Q: What does PET-MAD-S 1.6 (machine-learned potential) give for NbYGe (space group P4/nmm) (remark: doubtful: the cell is unstable against strain in DFT)?
A: The elastic constant C44 is 56.32 GPa and the Poisson's ratio (Hill average) is 0.330.